compound & symmetry & system & functional & remark & result \\
\hline
triclinic ZnGaAlTe₂Se₂ & P1 & - & r2SCAN and r2SCAN+rVV10 & signs depend on the cell's orientation & EO coefficient r63 3.57 pm/V; EO coefficient r52 3.48 pm/V; EO coefficient r41 3.44 pm/V; EO coefficient r11 0.70 pm/V; EO coefficient r43 0.65 pm/V; EO coefficient r22 0.64 pm/V \\
rhombohedral CaMn(CO₃)₂ & R3̄ & - & r2SCAN+U & - & highest phonon frequency ω_max 1555 cm-1; highest long-wavelength LO phonon frequency ω_LO 1554 cm-1; mean vibrational frequency 546 cm-1; equivalent Debye temperature for the first phonon frequency moment 1047 K; width of the largest phonon bandgap 314 cm-1; vibrational zero-point energy 101.5 meV per atom \\
triclinic MnSc₂VO₆ & P1 & - & r2SCAN+U and HSE06 & signs depend on the cell's orientation & piezoelectric strain constant d21 -1.4 pC/N; piezoelectric strain constant d22 1.5 pC/N; piezoelectric strain constant d23 -0.5 pC/N; piezoelectric strain constant d24 3.5 pC/N; piezoelectric strain constant d25 -2.2 pC/N; piezoelectric strain constant d26 2.6 pC/N \\
rhombohedral Ba₂SrB₆O₁₂ & R3̄c & - & r2SCAN meta-GGA & - & mean vibrational wavenumber of the Ba sublattice 96 cm-1; mean vibrational wavenumber of the Sr sublattice 144 cm-1; mean vibrational wavenumber of the B sublattice 908 cm-1; mean vibrational wavenumber of the O sublattice 511 cm-1 \\
orthorhombic Cd₂GeAs₄ & Pnma & positive charge carriers (holes) & r2SCAN + SOC & The undoped crystal's own electrons and holes change the coefficient by 10 μV/K or more up to 10¹⁸ per cm³ at 600 K and up to 10¹⁹ at 900 K, and the second set's often at heavier doping and lower temperature too. Those values, of which some even have their sign reversed, hang on the gap, and on giving electrons and holes the same relaxation time. r2SCAN usually makes a gap too narrow. HSE06 gives these bands a gap of 0.66 eV & Seebeck coefficient S at room temperature and doping concentration 1e+18 cm⁻³ 419 μV/K; Seebeck coefficient S at room temperature and doping concentration 1e+19 cm⁻³ 226 μV/K; Seebeck coefficient S at room temperature and doping concentration 1e+20 cm⁻³ 77 μV/K; Seebeck coefficient S at room temperature and doping concentration 1e+21 cm⁻³ 39 μV/K \\
orthorhombic SrMnO(BO₃) & Pnma & - & r2SCAN+U and HSE06 & - & static relative permittivity 10.8 \\
hexagonal LaAgPb & P6₃mc & free carriers (electrons) & r2SCAN + SOC & The undoped crystal's own electrons and holes change the coefficient by 10 μV/K or more up to 10²¹ per cm³ at 300 K, up to 10²¹ at 600 K and up to 10²¹ at 900 K, and the second set's often at heavier doping and lower temperature too. Those values hang on the overlap, and on giving electrons and holes the same relaxation time. r2SCAN can close a real gap & Seebeck coefficient S at room temperature and doping concentration 1e+18 cm⁻³ -40 μV/K; Seebeck coefficient S at room temperature and doping concentration 1e+19 cm⁻³ -41 μV/K; Seebeck coefficient S at room temperature and doping concentration 1e+20 cm⁻³ -50 μV/K; Seebeck coefficient S at room temperature and doping concentration 1e+21 cm⁻³ -42 μV/K \\
rhombohedral Sb₄Se₃ & R3̄m & free carriers (electrons) & HSE06 + SOC & - & maximum power factor per unit relaxation time (PF/τ) for Seebeck magnitudes ≥ 100 μV/K at room temperature 15 ×10¹⁰ W/(m K² s) \\